Calculated properties

HSE06 on r2SCAN geometries gives an O atom (bonded to 3 Ga; 3.21 Å from the defect) at an O vacancy holding one H (charge +1; as H on metal; the missing O was bonded to 2 In and 1 Zn; nearest metals Zn at 2.1 Å, In at 2.1 Å, In at 2.1 Å, Ga at 3.0 Å and Zn at 3.5 Å) in non-crystalline InGaZnO$_4$ formed by cooling at 3 kelvin per picosecond (remark: such values missed their lab check; a learned potential made the glass) a quadrupole coupling C_Q of ¹⁷O of 6.38 MHz.